Task: estimate the transition-state theory on r2SCAN+rVV10 result for the reaction N-H* + MoF6 → N-MoF5* + HF on (111) face of TiN with a complete NH adlayer in the bulk-continuation nitrogen sites (supercell area 0.93 nm², p_gas = 10 Pa) (remark: this method missed its lab check on sticking probabilities).
Answer: lg(k_rev/s⁻¹), T = 250 °C -2.2 and log10 γ (γ = reaction probability per collision) at 250 °C -0.3

Q: What does transition-state theory on rev-vdW-DF2//r2SCAN+rVV10 give for MoCl5 adsorbed on a full inhibitor layer of aniline (bound by aniline → aniline*; 1.3 per nm²), less one molecule per cell, on bare Ir(111) (1.59 nm² cell, gas at 10 Pa) (remark: not checked against measurements; with estimated vibrations)?
A: The log10 θ_eq of the intact molecule at 400 °C, neglecting reactions is 0.0.

Q: What does transition-state theory on HSE06-D3(BJ)//r2SCAN+rVV10 give for the reaction O-H* + CCTBA → O-Co2(CO)6(C6H10·H)* (CCTBA = dicobalt hexacarbonyl tert-butylacetylene) on methyl-functionalized amorphous SiO2 (model of SiOCH) with 2.8 Si-CH3/nm² and 1.4 OH/nm² (supercell area 1.45 nm², p_gas = 10 Pa) (remark: r2SCAN+rVV10 missed its lab check on sticking probabilities; a lower path may exist; one patch of a glass that a learned potential made; the slab may have a lower form; with estimated vibrations)?
A: The log10 of the first-order rate constant for reaction of the adsorbed species, in s⁻¹, at 250 °C is -10.1.

Q: What does rev-vdW-DF2//r2SCAN+rVV10 give for (cyclopentadienyl)trimethoxohafnium adsorbed on a full inhibitor layer of acetic acid (bound by AcOH + OH* → C2H3O2* + H2O; 6.7 per nm²) on a-HfO2 (6.7 OH/nm²) (supercell area of 1.19 nm²) (remark: not checked against measurements; one patch of a glass that a learned potential made)?
A: The molecular ΔE_ads (negative for binding) is -0.69 eV.

Q: What does transition-state theory on HSE06-D3(BJ)//r2SCAN+rVV10 give for the reaction Ge-H* + RuCp2 → Ge-Ru(C5H5)* + CpH (RuCp2 = bis(cyclopentadienyl)ruthenium) on Si0.5Ge0.5(100)-(2×1), with one H on each dimer atom (1.22 nm² cell, gas at 10 Pa) (remark: r2SCAN+rVV10 missed its lab check on sticking probabilities; one random arrangement of the alloy; with estimated vibrations)?
A: The log10 of the first-order rate constant for reaction of the adsorbed species, in s⁻¹, at 250 °C is -5.5.

Q: What does optB88-vdW//r2SCAN+rVV10 give for the reaction [C6H6N]* + HfCp2Me2 → Me* + [C6H6N]Hf(C5H5)2Me* (HfCp2Me2 = bis(cyclopentadienyl)dimethylhafnium) at a full inhibitor layer of aniline (bound by aniline → C6H6N* + ½ H2; 1.9 per nm²), less one molecule per cell, on clean (0001) facet of Ru (supercell area of 1.57 nm²) (remark: not checked against measurements; from a constrained structure, not a true saddle)?
A: The transition-state energy relative to the separated reactants is -0.72 eV and the activation energy from the adsorbed state is 0.54 eV.

Q: What does transition-state theory on optB88-vdW//r2SCAN+rVV10 give for the reaction MoO2Br2 → MoO2Br* + Br* at a full inhibitor layer of bis(dimethylamino)dimethylsilane (bound by SiMe2(NMe2)2 → SiC4H12N* + C2H6N*; 1.3 per nm²), less one molecule per cell, on clean (110) facet of W (supercell area 1.48 nm², p_gas = 10 Pa) (remark: not checked against measurements; an unconfirmed saddle; other bonds change too; with estimated vibrations)?
A: The log10(r_net / s⁻¹) per site at 250 °C, competing reactions neglected is 4.1, the log10(r_net / s⁻¹) per site at 400 °C, competing reactions neglected is 4.0 and the log10(r_net / s⁻¹) per site at 550 °C, competing reactions neglected is 3.9.

Task: estimate the transition-state theory on optB88-vdW//r2SCAN+rVV10 result for (1-ethyl-1,4-cyclohexadiene)(ethylbenzene)ruthenium adsorbed on amorphous Si2N2O (1.7 NH2/nm², 3.4 OH/nm², 3.4 NH/nm²) (supercell area 1.18 nm², p_gas = 10 Pa) (remark: not checked against measurements; one patch of a glass that a learned potential made; the slab has a lower form).
Answer: log10 θ_eq of the intact molecule at 250 °C, neglecting reactions -3.9

Q: What does rev-vdW-DF2//r2SCAN+rVV10 give for the reaction [C7H5O2]* + HfCl4 → Cl* + [C7H5O2]HfCl3* at a full inhibitor layer of benzoic acid (bound by PhCOOH → C7H5O2* + ½ H2; 5.4 per nm²) on clean (111) facet of Cu (supercell area of 1.48 nm²) (remark: not checked against measurements; a chelated product may be lower; includes a rearrangement of the surface)?
A: The reaction energy with the products still adsorbed, referenced to the separated reactants is -0.41 eV.

Q: What does r2SCAN+rVV10 give for the reaction Ru(EtCp)2 → C14H17Ru* + H* (by C-H scission; Ru(EtCp)2 = bis(ethylcyclopentadienyl)ruthenium) at a full inhibitor layer of butanethiol (bound by BuSH + OH* → C4H9S* + H2O; 3.8 per nm²), less one molecule per cell, on disordered RuO2 layer on Ru(0001), with 3.8 OH per nm² (a model of ruthenium's native oxide) (supercell area of 1.57 nm²) (remark: not checked against measurements; its electronic state is in doubt; one patch of a glass that a learned potential made; the reference layer relaxed to a lower form)?
A: The reaction energy with the products still adsorbed, referenced to the separated reactants is 0.97 eV.

Task: estimate the transition-state theory on optB88-vdW//r2SCAN+rVV10 result for MoCl5 adsorbed on a full inhibitor layer of FC6H4NH2 (bound by FC6H4NH2 → C6H5NF* + ½ H2; 2.6 per nm²), less one molecule per cell, on clean (110) facet of Mo (supercell area 1.54 nm², p_gas = 10 Pa) (remark: not checked against measurements; its electronic state is in doubt; with estimated vibrations).
Answer: log10 θ_eq of the intact molecule at 400 °C, neglecting reactions 0.0

Task: estimate the transition-state theory on optB88-vdW//r2SCAN+rVV10 (no better than guessing on published processes) result for the initial uptake of (tert-butylimido)tris(dimethylamido)tantalum with no inhibitor on clean Cu(111) vs. amorphous SiO2 with 4.1 OH/nm² (precursor pressure at the surface 10 Pa) (remark: r2SCAN+rVV10 missed its lab check on sticking probabilities; first steps on ideal surfaces, not a film's selectivity; one patch of a glass that a learned potential made; the slab has a lower form; this approach missed its lab check on selectivity; uptake on Cu(111) may be too high).
Answer: log10 of the relative uptake rate on Cu(111) versus SiO2 at 150 °C -0.7

Q: What does transition-state theory on rev-vdW-DF2//r2SCAN+rVV10 give for the reaction O-H* + MoOCl4 → O-MoOCl3* + HCl on a-InGaZnO4 (6.9 OH/nm²) (supercell area 1.16 nm², p_gas = 10 Pa) (remark: this method missed its lab check on sticking probabilities; a higher saddle may lie on the way; an unconfirmed saddle; from a constrained structure, not a true saddle; includes a rearrangement of the surface; one patch of a glass that a learned potential made; other bonds change too; the adsorbed molecule has a nearly broken bond; the slab has a lower form; with estimated vibrations)?
A: The log10(r_net / s⁻¹) per site at 150 °C, competing reactions neglected is -4.7, the log10(r_net / s⁻¹) per site at 250 °C, competing reactions neglected is -1.2, the log10(r_net / s⁻¹) per site at 350 °C, competing reactions neglected is 1.2 and the log10(r_net / s⁻¹) per site at 450 °C, competing reactions neglected is 2.9.

Q: What does r2SCAN+rVV10 give for H2 adsorbed on Si(100)-(2×1), with one H on each dimer atom, carrying the product of Si-H* + MoCp2H2 → Si-MoH2(C5H5)* + CpH (1.18 nm² cell) (remark: the precursor's own reaction is doubtful)?
A: The change in surface dipole moment per simulation cell upon adsorption (positive when its positive end faces outward) is -0.01 e Å, the adsorption-energy ZPE correction is 0.03 eV and the ΔS_ads (harmonic, 250 °C, 1 bar) is -42 J/(mol K).

Task: estimate the HSE06-D3(BJ)//r2SCAN+rVV10 result for the reaction Mo(PhEt)* + H2 → MoH(PhEt·H)* on hydroxylated monoclinic ZrO2(-111), with 4.5 bridging OH per nm², carrying the product of Mo(PhEt)2 → Mo(PhEt)* + PhEt (supercell area of 1.33 nm²) (remark: not checked against measurements; the path runs on past a lower product; the precursor's own reaction is doubtful).
Answer: reaction energy with the products still adsorbed, referenced to the separated reactants -0.50 eV

Q: What does transition-state theory on HSE06-D3(BJ)//r2SCAN+rVV10 give for the reaction Ru(CO)3(dmbd·H)* + H2 → Ru(CO)2(dmbd·H)(H2)* + CO on amorphous WO3 with 4.1 OH per nm² (a model of tungsten's native oxide), carrying the product of O-H* + Ru(dmbd)(CO)3 → O-Ru(CO)3(dmbd·H)* (supercell area 1.46 nm², p_gas = 10 Pa) (remark: not checked against measurements; one patch of a glass that a learned potential made; with estimated vibrations)?
A: The Arrhenius activation energy of the gaseous product's desorption step, 250 °C is 0.22 eV and the common logarithm of k_des in s⁻¹ for the volatile product at 250 °C is 11.2.

Task: estimate the r2SCAN+rVV10 result for tetraisopropoxohafnium adsorbed on distorted bare cubic TaN(100) surface (supercell area of 1.54 nm²) (remark: not checked against measurements; a structure isn't fully relaxed; the ideal slab's distortion is peculiar to this cell).
Answer: molecular ΔE_ads (negative for binding) -4.91 eV

Task: estimate the transition-state theory on optB88-vdW//r2SCAN+rVV10 result for MoCl5 adsorbed on a full inhibitor layer of aniline (bound by aniline → C6H6N* + ½ H2; 2.4 per nm²), less one molecule per cell, on bare Ta(110) (1.23 nm² cell) (remark: not checked against measurements; with estimated vibrations).
Answer: Arrhenius E_des for intact molecular desorption at 400 °C 6.47 eV, log10 of the first-order rate constant for molecular desorption in s⁻¹ at 250 °C -43.4, log10 of the first-order rate constant for molecular desorption in s⁻¹ at 400 °C -29.5 and log10 of the first-order rate constant for molecular desorption in s⁻¹ at 550 °C -20.7